First-principles data

1. monoclinic ZrTi₃Zn₂N₂ (Pm, No. 6): DFT-PBEsol formation energy -1.10 eV/atom
2. L12 TaRh₃, +2.4% axial strain along [001] at fixed cross-section: DFT-HSE06 (remark: without LO-TO splitting) highest zone-center phonon 233 cm-1